AuAg3 in C2/m, (001) surface, 4.9 Å film by PBE -> mean density of states in a window of roughly ±0.2 eV centred on EF 0.315 states/eV per atom
In₃GaTe₄ in No. 121 by PBEsol -> unit-cell parameter a 8.293 Å, c-axis length 6.880 Å, mass density 6.489 g cm⁻³, mean nearest-neighbor separation 2.880 Å, minimum distance between any two atoms 2.671 Å
TaTiHf4Nb2Si8 in Cmmm by PBEsol -> formation energy from the elements -0.48 eV per atom
BaSiN2 in Cmce, (001) surface, 3.8 Å film by PBE -> γ_surf 1.08 J m-2
anatase-type ZrO₂ in No. 141, (110) surface, thickness t = 7.1 Å by HSE06@PBE -> ionization potential (IP) 7.12 eV
ZrSn₂S₆, 2D slab by PBE -> ionization potential (IP) 6.64 eV
Sc₂SeTe₂ in No. 166 by PBE+D3(BJ) -> unit-cell parameter a 3.930 Å, c-axis length 29.05 Å, mass density 5.437 g cm⁻³, mean nearest-neighbor separation 2.816 Å, mean interlayer d-spacing 9.684 Å
fluorite-type SrF₂, indium substituting for strontium, site fraction 1/8 by PBE+D3 -> computed max. energy gap near EF 3.704 eV, computed energy gap between occupied and unoccupied states 0.225 eV